DFT results

Calculations on an O atom (bonded to 2 In and 2 Zn; 3.02 Å from the defect) at an O vacancy (charge 0; the missing O was bonded to 3 In and 1 Zn; nearest metals In at 1.5 Å, Zn at 1.8 Å, In at 2.3 Å, In at 2.9 Å and Zn at 3.3 Å) in amorphous InGaZnO_x (In/Ga/Zn molar ratio 5/1/6) with DFT (r2SCAN) (remark: not checked against measurements; a learned potential made the glass; with the core hole its sign may differ) yield an initial-state O 1s binding-energy shift (relative to its element's mean in the defect-free film) of -0.14 eV and an initial-state O 1s binding-energy shift (relative to the same atom without the defect) of 0.05 eV.